Calculated properties

Formula & Space group & System & Method & Remark & ¹³C hyperfine tensor eigenvalue with the smallest absolute value [MHz] & A(¹³C) principal value (second largest in magnitude) [MHz] & A(¹³C) principal value (largest in magnitude) [MHz] & Core-polarization correction to the ¹³C Fermi-contact hyperfine coupling [MHz] \\
\hline
C & Fd-3m & N on C's site next to S on C's site, charge +2, spin 1/2, about C3v symmetry, nucleus: C with 3 C at 1.52 to 1.53 Å and 1 S at 1.68 Å, 2.95 Å from the atom with the most spin, mean of 3 alike & HSE06 hybrid DFT & - & -3.73 & -7.81 & -8.23 & 1.13 \\
3C-SiC & F-43m & W on Si's site, 3C polytype, charge +1, spin 1/2, about D2d symmetry, nucleus: C with 4 Si at 1.88 to 1.89 Å, 3.63 Å from the atom with the most spin, mean of 4 alike & HSE06 hybrid DFT & - & -0.27 & -0.96 & -1.13 & 0.08 \\
cubic In$_{2}$O$_{3}$ & - & point defect C$_{\mathrm{O}}$, charge +3, spin 1/2, about C1 symmetry, nucleus: C with 2 O at 1.28 Å and 1 In at 2.12 Å, part of the defect, 2.12 Å from the atom with the most spin & HSE06 hybrid DFT & this charge is never the stable one & 100 & 100 & 122 & -5.03 \\
beta-Si$_{3}$N$_{4}$ & - & C$_{\mathrm{Si}}$–Hf$_{\mathrm{Si}}$ complex, charge +1, spin 1/2, about C1 symmetry, nucleus: C with 3 N at 1.34 to 1.39 Å, part of the defect, 2.67 Å from the atom with the most spin & HSE06 hybrid DFT & - & -0.61 & -0.78 & 1.61 & -0.06 \\